Q: What does r2SCAN+rVV10 shifted to the HSE06 gap give for AgIO3 [Pbca]?
A: The refractive index for 589 nm light polarised parallel to the a-axis is 2.14, the refractive index for 589 nm light polarised parallel to the b-axis is 2.24 and the n (E ∥ c, λ = 589 nm) is 2.18.

Q: What does r2SCAN+rVV10 shifted to the HSE06 gap give for Bi2AlTe2BrCl4 [C2/c]?
A: The refractive index n for 589 nm light polarised nearly normal to the b–c plane is 2.69, the refractive index at 589 nm at 5° to the c axis is 3.11 and the refractive index for 589 nm light polarised parallel to the b-axis is 3.41.

Task: estimate the r2SCAN shifted to the HSE06 gap result for EuCdB5O10 [P2_1/c].
Answer: refractive index n at 589 nm for polarisation normal to (100) 1.84, refractive index for 589 nm light polarised parallel to the b-axis 1.88 and n (E ∥ c, λ = 589 nm) 1.90

Q: What does r2SCAN shifted to the HSE06 gap give for Cs2Mo3O9(SeO3) [P6_3]?
A: The refractive index at 589 nm (E ⊥ c) is 2.18 and the n (E ∥ c, λ = 589 nm) is 2.12.